CoIrRu2 (100) surface in I4/mmm, 7.4 Å thick film by PBE -> surface energy 2.85 J/m2
AlCo (11-20) surface in P-6m2, 4.1 Å thick film by MEAM (force field) -> surface energy 1.91 J/m2
AlCuNi (010) surface in Cm, 8.2 Å thick film by AM05 (remark: doubtful: it includes the strain energy of another functional's geometry) -> surface energy 2.19 J/m2
B20 GeRu (001) surface, 12.2 Å thick film by rev-vdW-DF2 -> surface energy 1.88 J/m2
BiKZn (100) surface in P4/nmm, 4.7 Å thick film by rSCAN (remark: doubtful: it includes the strain energy of another functional's geometry) -> surface energy 0.27 J/m2
CrSn2 (0001) surface in P6222, 12.4 Å thick film by PET-OMat-S (machine-learned potential) -> surface energy 0.35 J/m2
thortveitite-type indium digermanate (110) surface, 16.0 Å thick film by PBEsol (remark: doubtful: it includes the strain energy of another functional's geometry) -> surface energy 1.04 J/m2
Co in Fm-3m, (001) surface, 8.7 Å film by RPBE (remark: doubtful: it includes the strain energy of another functional's geometry) -> surface energy 2.18 J/m2; vs measured: Co (Fm-3m): mean surface energy 2.282 J/m² (high temperature, near melting point)
lanthanum aluminum germanide (LaAlGe) in I41md, (110) face, 7.7 Å thick film by PBE -> surface energy 0.95 J/m2
Co2Fe2Mn (001) surface in Immm, 6.1 Å thick film by PET-OMat-S (machine-learned potential) -> surface energy 2.62 J/m2
GeO4Sn (100) surface in P-421m, 7.0 Å thick film by PBE+D3(BJ) (remark: doubtful: it includes the strain energy of another functional's geometry) -> surface energy 1.23 J/m2
rock-salt zinc monoxide (110) surface in Fm-3m, 15.1 Å thick film by SCAN (remark: doubtful: it includes the strain energy of another functional's geometry) -> surface energy 1.79 J/m2